Within HSE06, ZnK₄As₂ in R3̄m is found to have a calculated least direct gap of 1.44 eV.
SbIBr₂Cl₈ in P1̄ was studied in HSE06, where its calculated least direct gap equals 2.63 eV.
ordered Ba₀.₅Sr₀.₅HgO₂ in R3̄m was studied in HSE06, where its calculated least direct gap equals 4.01 eV.
AuYSrTe₃ in Cmcm was studied in HSE06, where its calculated least direct gap equals 1.46 eV.